Calculated properties

Task: estimate the r²SCAN+rVV10 result for wurtzite AlN with 8.33% Li and 16.7% Ti on the cation sublattice (zero stress, one Al36Ti8Li4N48 special quasirandom structure (SQS), single-domain) (remark: this method missed its lab check).
Answer: d33 11.2 pm/V, d31 -3.9 pm/V, d15 -2.1 pm/V and film piezoelectric modulus d33,f under substrate clamping, along c 7.68 pm/V

Q: What does r²SCAN+rVV10 give for wurtzite AlN with B on 12.5% of the cation sites (stress-free, one quasi-random Al42B6N48 cell, single domain) (remark: this method missed its lab check)?
A: The d33 is 4.1 pm/V, the d31 is -1.7 pm/V, the d15 is -1.4 pm/V and the film piezoelectric modulus d33,f under substrate clamping, along c is 3.17 pm/V.

Q: What does DFT (LDA) give for ZrO2 in the polar orthorhombic Pca2_1 structure with Gd replacing 12.5% and Ti replacing 6.25% of the cations, charge-balanced by vacancies on 3.12% of the O sites (fully relaxed (zero stress), one Zr26Gd4Ti2O62 SQS realization, single ferroelectric domain, Voigt axes 1 ∥ long lattice vector and 3 ∥ P counted from fluorite) (remark: not checked against measurements; the polar phase is strongly distorted)?
A: The d33 is -1.6 pm/V, the d31 is 0.8 pm/V, the d32 is -0.9 pm/V, the d15 is 2.2 pm/V, the d24 is 12.2 pm/V and the film piezoelectric modulus d33,f under substrate clamping, along c is -1.74 pm/V.

Q: What does DFT (LDA) give for wurtzite AlN with 8.33% Mg and 4.17% V on the cation sublattice (zero stress, one Al42Mg4V2N48 special quasirandom structure (SQS), single-domain) (remark: the same calculation in r2SCAN+rVV10 missed its lab check)?
A: The d33 is 7.4 pm/V, the d31 is -3.0 pm/V, the d15 is -3.1 pm/V and the film piezoelectric modulus d33,f under substrate clamping, along c is 5.30 pm/V.

Task: estimate the r²SCAN+rVV10 result for wurtzite GaN:Si with 12.5% cation-site substitution and 4.17% of cation sites vacant for charge compensation (zero stress, one Ga40Si6N48 special quasirandom structure (SQS), single-domain) (remark: this method missed its lab check).
Answer: d33 2.8 pm/V, d31 -1.4 pm/V, d15 -3.2 pm/V and film piezoelectric modulus d33,f under substrate clamping, along c 2.14 pm/V

Q: What does DFT (LDA) give for wurtzite AlN with 4.17% In and 4.17% La on the cation sublattice (zero stress, one Al44In2La2N48 special quasirandom structure (SQS), single-domain) (remark: the same calculation in r2SCAN+rVV10 missed its lab check)?
A: The d33 is 6.6 pm/V, the d31 is -2.9 pm/V, the d15 is -4.7 pm/V and the film piezoelectric modulus d33,f under substrate clamping, along c is 4.70 pm/V.

Q: What does DFT-HSE06 give for Cr-doped polar orthorhombic HfO2 (Pca2₁) with Cr on 18.8% of cation sites and charge-compensating vacancies on 4.69% of O sites (fully relaxed (zero stress), one Hf26Cr6O61 SQS realization, single ferroelectric domain, Voigt axes 1 ∥ long lattice vector and 3 ∥ P counted from fluorite) (remark: not checked against measurements; uncertain, as one strain is very soft)?
A: The d33 is -7.4 pm/V, the d31 is -5.3 pm/V, the d32 is -2.5 pm/V, the d15 is -11.9 pm/V and the d24 is 2.1 pm/V.

Q: What does DFT-r2SCAN give for polar orthorhombic (Pca21) HfO2 with Nb on 12.5% of the cation sites and N on 6.25% of the anion sites (stress-free, one quasi-random Hf28Nb4O60N4 cell, single domain, axis 1 the long one and 3 along the polarization as counted from fluorite) (remark: not checked against measurements)?
A: The d33 is -0.8 pm/V, the d31 is -4.9 pm/V, the d32 is -1.9 pm/V, the d15 is -4.9 pm/V, the d24 is 7.2 pm/V and the film piezoelectric modulus d33,f under substrate clamping, along c is -2.68 pm/V.

Q: What does DFT-r2SCAN give for wurtzite GaN with In on 41.7% of the cation sites (stress-free, one quasi-random Ga28In20N48 cell, single domain) (remark: the same calculation in r2SCAN+rVV10 missed its lab check)?
A: The d33 is 4.4 pm/V, the d31 is -2.2 pm/V, the d15 is -4.7 pm/V and the film piezoelectric modulus d33,f under substrate clamping, along c is 3.05 pm/V.

Task: estimate the DFT-r2SCAN result for wurtzite GaN with Mg on 12.5% of the cation sites and Si on 12.5% of the cation sites (stress-free, one quasi-random Ga36Mg6Si6N48 cell, single domain) (remark: the same calculation in r2SCAN+rVV10 missed its lab check).
Answer: d33 3.0 pm/V, d31 -1.5 pm/V, d15 -3.0 pm/V and film piezoelectric modulus d33,f under substrate clamping, along c 2.23 pm/V

Task: estimate the DFT-PBEsol result for wurtzite GaN with 16.7% Mg and 16.7% Zr on the cation sublattice (zero stress, one Ga32Mg8Zr8N48 special quasirandom structure (SQS), single-domain) (remark: the same calculation in r2SCAN+rVV10 missed its lab check).
Answer: d33 12.1 pm/V, d31 -4.6 pm/V, d15 -4.0 pm/V and film piezoelectric modulus d33,f under substrate clamping, along c 7.81 pm/V

Task: estimate the DFT-r2SCAN result for wurtzite AlN co-doped with 12.5% Mg and 12.5% Zr on the cation sublattice, with the dopants filling adjacent basal planes one after another (no applied stress or strain, Al36Mg6Zr6N48 cell, mono-domain) (remark: the same calculation in r2SCAN+rVV10 missed its lab check).
Answer: d33 5.7 pm/V, d31 -2.4 pm/V, d15 -6.2 pm/V and film piezoelectric modulus d33,f under substrate clamping, along c 4.02 pm/V

Q: What does DFT-HSE06 give for wurtzite AlN with 25% Ca and 25% Ge on the cation sublattice (zero stress, one Al24Ca12Ge12N48 special quasirandom structure (SQS), single-domain) (remark: the same calculation in r2SCAN+rVV10 missed its lab check)?
A: The d33 is 8.0 pm/V, the d31 is -3.5 pm/V, the d15 is -3.4 pm/V and the film piezoelectric modulus d33,f under substrate clamping, along c is 5.21 pm/V.

Task: estimate the DFT-HSE06 result for Mg-doped wurtzite ZnO with Mg on 75% of cation sites (zero stress, one Mg36Zn12O48 special quasirandom structure (SQS), single-domain) (remark: the same calculation in r2SCAN+rVV10 missed its lab check).
Answer: d33 19.5 pm/V, d31 -8.0 pm/V, d15 -7.2 pm/V and film piezoelectric modulus d33,f under substrate clamping, along c 9.88 pm/V

Q: What does DFT (LDA) give for wurtzite AlN with Zn on 8.33% of the cation sites and Ge on 8.33% of the cation sites (stress-free, one quasi-random Al40Zn4Ge4N48 cell, single domain) (remark: the same calculation in r2SCAN+rVV10 missed its lab check)?
A: The d33 is 5.5 pm/V, the d31 is -2.4 pm/V, the d15 is -3.4 pm/V and the film piezoelectric modulus d33,f under substrate clamping, along c is 4.10 pm/V.

Q: What does DFT (LDA) give for wz-AlN:Y (16.7 at.% of cations) with Y in unbroken [0001] columns (no applied stress or strain, Al40Y8N48 cell, mono-domain) (remark: the same calculation in r2SCAN+rVV10 missed its lab check)?
A: The d33 is 9.0 pm/V, the d31 is -3.8 pm/V, the d15 is -4.5 pm/V and the film piezoelectric modulus d33,f under substrate clamping, along c is 6.07 pm/V.